[r2SCAN+rVV10] hydroxylated α-cristobalite SiO2(101) with 4.9 single silanols per nm², reaction O-SiH2(NHtBu)* → O-SiH2(NH2)* + Me2C=CH2 (alkene elimination; following O-H* + SiH2(NHtBu)2 → O-SiH2(NHtBu)* + tBuNH2; the grafted Si is bonded to one O of the surface), slab model with a 1.63 nm² lateral cell (remark: not checked against measurements): E_rxn to fully separated products = 0.92 eV, ΔE_rxn (adsorbed products, before desorption) = 0.63 eV, desorption energy of the gas-phase product = 0.29 eV
[optB88-vdW//rev-vdW-DF2] reaction cyclo[C(CHC)CHCHCHCH]* → CHCHCHC(CH)CHC* on Ru(0001) precovered with 3.9 O per nm², slab area 1.02 × 10⁻¹⁴ cm² per cell (remark: not checked against measurements; the layer rearranges into a higher form than its reference, and a lower one may exist): reaction energy for separately adsorbed reactants and products = 0.70 eV
[optB88-vdW//rev-vdW-DF2] splitting of chemisorbed Si2H6 into adsorbed SiH3SiH2 and a hydrogen adatom on Si-terminated MoSi2(112) with the tetragonal structure (remark: not checked against measurements): reaction energy for separately adsorbed reactants and products = -1.14 eV
[rev-vdW-DF2 on r2SCAN+rVV10 geometries] Si36N22C28H54 model of a-SiCN:H at 39 at% H, reaction Si-H + HBr → Si-Br + H2 of one molecule with one Si-H bond, for a single site chosen for its low-energy product, bond length 1.49 Å, the Si under attack bound to 1 H and 3 N and the departing H to 1 Si (remark: the same calculation in r2SCAN+rVV10 missed its lab check on reaction energies; the glass is a bond-switching model): reaction energy (relative to the gas-phase molecule and pristine glass, by-product in the gas phase, negative if exothermic) = -1.17 eV